| compound | symmetry | system | theory | remark | formation energy [eV] |
|---|---|---|---|---|---|
| MgLaSn | P6_3/mmc, hexagonal | neutral C in an interstitial position, vs. pure elements, 36 atoms/cell | LDA | doubtful: it includes the strain energy of another functional's geometry | 2.2 |
| ordered GaP0.5As0.5 | P2_1/m, monoclinic | neutral vacant As site, vs. pure elements, 32 atoms/cell | PET-OMat-S (machine-learned potential) | - | 2.2 |
| PbSn2S3 | P-1 | neutral Sn vacancy (site 1 of 2), 36-atom cell, from the pure elements | PBEsol | - | 2.0 |
| Ta6NbN7 | Amm2, orthorhombic | neutral interstitial N, vs. pure elements, 28 atoms/cell | vdW-DF | doubtful: it includes the strain energy of another functional's geometry | 5.8 |
| Mg3Y3CuSi2 | P-62m | neutral Cu-on-Y antisite, 27-atom cell, from the pure elements | r2SCAN+SOC | doubtful: it includes the strain energy of another functional's geometry | 2.9 |
| CsRhSe2 | R3m, rhombohedral | neutral Cu in an interstitial position, vs. pure elements, 28 atoms/cell | WC | doubtful: it includes the strain energy of another functional's geometry | 1.9 |
| Hf4PtSe6Te4 | P3m1, trigonal | neutral vacant Se site (site 2 of 6), vs. pure elements, 45 atoms/cell | SevenNet-0 (machine-learned potential) | doubtful: it includes the strain energy of another functional's geometry | 2.9 |
| CaNb2Ir2 | I4/mmm, tetragonal | neutral vacant Ir site, vs. pure elements, 25 atoms/cell | HSE06 | doubtful: it includes the strain energy of another functional's geometry | 5.0 |
| PtCu6Zn | P4/mmm, tetragonal | neutral vacant Zn site, vs. pure elements, 32 atoms/cell | PET-MAD-S 1.6 (machine-learned potential) | - | 1.7 |
| MgCd2Zn4Te7 | R3m | neutral Mg-on-Zn antisite (site 1 of 4), 42-atom cell, from the pure elements | r2SCAN+D3(BJ)-ATM+SOC | doubtful: it includes the strain energy of another functional's geometry | -1.1 |
| MoTlOI4 | P1, triclinic | neutral I-on-Tl antisite defect, vs. pure elements, 28 atoms/cell | N12 | not the ground state; doubtful: it includes the strain energy of another functional's geometry | 1.9 |
| Zr6GeSb2 | P31m, trigonal | neutral Zr-on-Sb antisite defect, vs. pure elements, 27 atoms/cell | PET-OMAD-S (machine-learned potential) | - | 3.1 |